First-principles data

compound & space group & case & functional & volume [Å³ per atom] \\
\hline
Ir5Ni & Pm & under 4 GPa pressure & PBEsol & 13 \\